First-principles data

Within LAK on r2SCAN geometries, an In atom (neighbours O at 2.09, 2.10, 2.14, 2.21 and 2.22 Å; nearest metal Ga at 2.99 Å; 3.76 Å from the defect) at an O vacancy holding one H (charge 0; as H on metal; the missing O was bonded to 1 In, 1 Ga and 1 Zn; nearest metals In at 1.7 Å, Zn at 2.2 Å, Zn at 3.2 Å, In at 3.4 Å and Ga at 3.4 Å) in low-density a-InGaZnO$_{4}$ (ρ = 4.75 g/cm³) (remark: a learned potential made the glass; this form is never the stable one in HSE06) is found to have a net s spin on the atom (in its PAW sphere) of 0.004 electrons, a net p spin on the atom (in its PAW sphere) of 0.002 electrons and a net d spin on the atom (in its PAW sphere) of 0.000 electrons.